First-principles data

harmonic transition-state theory on optB88-vdW//rev-vdW-DF2 run on reaction Ti(C6H6)2* → Ti(cyclo[CCHCHCHCHCH])(C6H6)* + H* on Si-terminated TiSi(210) (axes b < c < a) (remark: the same calculation in rev-vdW-DF2 missed its lab check on barriers; an adsorbate's ring lies on the surface, and has nearly left its metal) finished: log10(k_rev/s⁻¹) at 300 °C, per site at unit coverages = 5.8
harmonic transition-state theory on optB88-vdW//rev-vdW-DF2 run on cleavage of AlH(CH3)2* into Al(CH3)2* + H* on a RuAl(100) slab terminated by Al and pre-covered by 1.9 PF3 per nm², supercell area of 1.07 nm² (remark: the same calculation in rev-vdW-DF2 missed its lab check on clean surfaces' barriers) finished: log10(k_rev/s⁻¹) at 300 °C, per site at unit coverages = 9.9, log10 of the reactive sticking coefficient at 300 °C, neglecting site blocking by the layer = 0.0
harmonic transition-state theory on rev-vdW-DF2 run on SiHCl3* → SiHCl2* + Cl* step on CoSi2(111) with Si termination and 3.4 EtCp per nm² preadsorbed, supercell area of 1.49 nm² (remark: this method missed its lab check on clean surfaces' barriers; the layer rearranges into a lower form than its reference; the layer has a lower arrangement that the search missed; the barrier may be too high, as the path starts above the reactants' lowest state; the barrier may be too low, as DFT didn't follow the whole path) finished: log10(k_rev/s⁻¹) at 300 °C, per site at unit coverages = -2.8
harmonic transition-state theory on r2SCAN+rVV10//rev-vdW-DF2 run on H2O2* dissociation to 2 OH* on Mo(110) pre-covered with 10.7 O atoms/nm², supercell area of 1.12 nm² (remark: the same calculation in rev-vdW-DF2 missed its lab check on clean surfaces' barriers; the layer has a lower arrangement that the search missed; no saddle, as the path falls straight to the products) finished: log10(k_rev/s⁻¹) at 300 °C, per site at unit coverages = -34.0
harmonic transition-state theory on optB88-vdW//rev-vdW-DF2 run on reaction of adsorbed Si3H8 with adsorbed bromine to form adsorbed SiH3SiH2SiH2 and adsorbed HBr on Mo/Si-terminated tetragonal MoSi2(110) (remark: the same calculation in rev-vdW-DF2 missed its lab check on barriers; a bond is so stretched that an adsorbate may be little more than its pieces) finished: log10(k_rev/s⁻¹) at 300 °C, per site at unit coverages = 12.9
harmonic transition-state theory on rev-vdW-DF2 run on SiH2Cl2* → SiHCl2* + H* on the Ni-terminated (100) surface of δ-Ni2Si (b < a < c setting) with 2.9 PF3/nm² preadsorbed, supercell area of 1.05 nm² (remark: this method missed its lab check on clean surfaces' barriers; the layer rearranges into a higher form than its reference, and a lower one may exist) finished: log10(k_rev/s⁻¹) at 300 °C, per site at unit coverages = 9.3, log10 of the reactive sticking coefficient at 300 °C, neglecting site blocking by the layer = 0.0
harmonic transition-state theory on rev-vdW-DF2 run on cleavage of SiH3CH3* into SiH2CH3* + H* on a NbSi2(10-12) slab terminated by Si and pre-covered by 7.8 CH3 per nm², supercell area of 1.53 nm² (remark: this method missed its lab check on clean surfaces' barriers; the surface itself rearranges; the layer rearranges into a higher form than its reference, and a lower one may exist; an adsorbed state may be short-lived; the barrier may be far too high, as the path may not begin at the reactant's lowest pose; may include a further rebuilding of the surface) finished: log10(k_rev/s⁻¹) at 300 °C, per site at unit coverages = 7.8
harmonic transition-state theory on r2SCAN+rVV10//rev-vdW-DF2 run on reaction TiCpCl2* → TiCl2* + (Cp)* on Si/Ti-terminated Ti5Si3(0001) (remark: the same calculation in rev-vdW-DF2 missed its lab check on barriers; run without spin, with rev-vdW-DF2's change with spin added; the program warned about an electronic state) finished: log10(k_rev/s⁻¹) at 300 °C, per site at unit coverages = 9.0
harmonic transition-state theory on optB88-vdW//rev-vdW-DF2 run on reaction SiH3CH3* → CH3* + SiH3* on Si-terminated C54-TiSi2(111) precovered with 17.6 Ti per nm², supercell area of 1.36 nm² (remark: the same calculation in rev-vdW-DF2 missed its lab check on clean surfaces' barriers; the program warned about an electronic state; an adsorbed state may be short-lived; the barrier may be far too high, as the path may not begin at the reactant's lowest pose; the path may rise further; only an estimate, as no saddle converged; further bonds break past the saddle) finished: log10(k_rev/s⁻¹) at 300 °C, per site at unit coverages = -5.9
harmonic transition-state theory on optB88-vdW//rev-vdW-DF2 run on the reaction Al(CH3)3* + RuF5* → Al(CH3)3F* + RuF4* on Ru(0001) (remark: the same calculation in rev-vdW-DF2 missed its lab check on barriers; a bond is so stretched that an adsorbate may be little more than its pieces; a pose with a barely broken bond is lower; a lower path, on which other bonds change too, may exist; the barrier may be far too high, as the top wasn't joined to the reactant; no saddle, as the path falls straight to the products; further bonds break past the saddle) finished: log10(k_rev/s⁻¹) at 300 °C, per site at unit coverages = -7.0
harmonic transition-state theory on r2SCAN+rVV10//rev-vdW-DF2 run on reaction AlH(Cp)* → AlH* + (Cp)* on Al-terminated NiAl(100) (remark: the same calculation in rev-vdW-DF2 missed its lab check on barriers; the barrier may be far too high, as the path may not begin at the reactant's lowest pose; no saddle, as the path falls straight to the products) finished: log10(k_rev/s⁻¹) at 300 °C, per site at unit coverages = 2.2
harmonic transition-state theory on RPBE//rev-vdW-DF2 run on SiH2Cl2* → SiHCl2* + H* on Si-terminated PtSi(011) (b < a < c) with 6.3 Cl nm⁻² preadsorbed, supercell area of 1.58 nm² (remark: the surface itself rearranges) finished: log10(k_rev/s⁻¹) at 300 °C, per site at unit coverages = 7.5, log10 of the reactive sticking coefficient at 300 °C, neglecting site blocking by the layer = -22.5
harmonic transition-state theory on RPBE//rev-vdW-DF2 run on HCl* → Cl* + H* on Si-terminated tetragonal WSi2(112) with 7.2 preadsorbed N atoms per nm², supercell area of 1.24 nm² (remark: the surface itself rearranges; the saddle has no imaginary mode on a rigid slab) finished: log10(k_rev/s⁻¹) at 300 °C, per site at unit coverages = -3.8
harmonic transition-state theory on RPBE//rev-vdW-DF2 run on the reaction Al(C2H5)(Cp)* → Al(Cp)* + C2H5* on Al-terminated Ni2Al3(10-11) (remark: the barrier may be far too high, as the path may not begin at the reactant's lowest pose) finished: log10(k_rev/s⁻¹) at 300 °C, per site at unit coverages = -0.3
harmonic transition-state theory on RPBE//rev-vdW-DF2 run on the reaction BH2N(C(CH3)(NCH3))(CH3)* → Me-amd* + BH2* on Co(0001), Me-amd: N,N'-dimethylacetamidinate finished: log10(k_rev/s⁻¹) at 300 °C, per site at unit coverages = 10.6, log10 of the reactive sticking coefficient at 300 °C = -8.5
harmonic transition-state theory on optB88-vdW//rev-vdW-DF2 run on reaction Cu(P(CH3)3)(acac)* → Cu(P(CH3)3)* + acac* on Al-terminated θ-CuAl2(001) precovered with 10.9 Al per nm², 1.83 nm² cell, acac: acetylacetonate (remark: the same calculation in rev-vdW-DF2 missed its lab check on clean surfaces' barriers; the surface itself rearranges; the layer rearranges into a higher form than its reference, and a lower one may exist; the saddle has no imaginary mode on a rigid slab; an earlier saddle may be higher) finished: log10(k_rev/s⁻¹) at 300 °C, per site at unit coverages = 0.6
harmonic transition-state theory on RPBE//rev-vdW-DF2 run on elementary step SiHI2* → SiI2* + H* on the Si termination of Mo3Si(110) at 14.8 nm⁻² N precoverage, supercell area of 1.35 nm² (remark: the surface itself rearranges; the layer rearranges into a lower form than its reference; the layer has a lower arrangement that the search missed; counts from the reactant's rearranged layer; the top may be too high, as its layer is in a higher form than the reactant's; may include a further rebuilding of the surface; the products may have a lower form, or attract) finished: log10(k_rev/s⁻¹) at 300 °C, per site at unit coverages = 13.1
harmonic transition-state theory on optB88-vdW//rev-vdW-DF2 run on the reaction Al(CH3)3* → Al(CH3)2* + CH3* on Al/Ir-terminated IrAl(110) precovered with 15.6 Ir per nm², 1.02 nm² cell (remark: the same calculation in rev-vdW-DF2 missed its lab check on clean surfaces' barriers; an adsorbed state may be short-lived; no saddle, as the path falls straight to the products; may be too fast, as any rise to the separated fragments isn't counted; a reactant or product has no intact minimum) finished: log10(k_rev/s⁻¹) at 300 °C, per site at unit coverages = 8.8
harmonic transition-state theory on optB88-vdW//rev-vdW-DF2 run on step in which adsorbed PtF6 and adsorbed Zn react to give adsorbed PtF5 and adsorbed ZnF on Pt(111) (remark: the same calculation in rev-vdW-DF2 missed its lab check on barriers; a lower minimum than the products' lies just after the saddle; no saddle was found on the path) finished: log10(k_rev/s⁻¹) at 300 °C, per site at unit coverages = -0.9
harmonic transition-state theory on r2SCAN+rVV10//rev-vdW-DF2 run on reaction SiH3CH3* → CH3* + SiH3* on Si-terminated IrSi(011) (axes b < a < c) precovered with 8.9 CH3 per nm², supercell area of 1.57 nm² (remark: the same calculation in rev-vdW-DF2 missed its lab check on clean surfaces' barriers; the layer has a lower arrangement that the search missed; the barrier may be too high, as the path starts above the reactants' lowest state; counts from the reactant's rearranged layer; the top may be too high, as its layer is in a higher form than the reactant's; the barrier may be too low, as DFT didn't follow the whole path) finished: log10(k_rev/s⁻¹) at 300 °C, per site at unit coverages = -9.7, log10 of the reactive sticking coefficient at 300 °C, neglecting site blocking by the layer = -25.5
harmonic transition-state theory on rev-vdW-DF2 run on CH2CHCH2* → CH2CHCH* + H* (MnP-type RhSi(011), b < a < c, Si-terminated, precovered with 10.1 Si nm⁻²), supercell area of 1.58 nm² (remark: this method missed its lab check on clean surfaces' barriers; the surface itself rearranges; the search may have missed a lower arrangement of the layer) finished: log10(k_rev/s⁻¹) at 300 °C, per site at unit coverages = -4.9
harmonic transition-state theory on RPBE//rev-vdW-DF2 run on the reaction Mo(NH2)(CO)4* → Mo(NH)(CO)4* + H* on Mo/N-terminated β-Mo2N(001) (remark: the barrier may be far too high, as the path may not begin at the reactant's lowest pose) finished: log10(k_rev/s⁻¹) at 300 °C, per site at unit coverages = 2.6
harmonic transition-state theory on rev-vdW-DF2 run on reaction Al(CH3)3* → Al(CH3)2* + CH3* on the Al/Rh termination of RhAl(110) precovered by PF3 at 3.0 per nm², supercell area of 1.01 nm² (remark: this method missed its lab check on clean surfaces' barriers) finished: log10(k_rev/s⁻¹) at 300 °C, per site at unit coverages = 7.6, log10 of the reactive sticking coefficient at 300 °C, neglecting site blocking by the layer = 0.0
harmonic transition-state theory on r2SCAN+rVV10//rev-vdW-DF2 run on carbon-depositing step CCC* → C2* + C* on mixed aluminum/cobalt-terminated CoAl(110) (remark: the same calculation in rev-vdW-DF2 missed its lab check on barriers; the program warned about an electronic state; the slab's lower magnetic state isn't used) finished: log10(k_rev/s⁻¹) at 300 °C, per site at unit coverages = 2.0